{"formula": "Ra₂Mg", "sg": "I4/mmm, No. 139", "xc": "r2SCAN", "calculated band gap [eV]": 0.00}
{"formula": "AuSiP", "sg": "R3m, No. 160", "xc": "HSE06", "calculated band gap [eV]": 1.39}
{"formula": "Y₂O₂IBr", "sg": "P4mm, No. 99", "xc": "r²SCAN+rVV10", "calculated band gap [eV]": 3.95}
{"formula": "Li₃Be₂I₇", "sg": "C2/m, No. 12", "xc": "r²SCAN+rVV10", "calculated band gap [eV]": 4.13}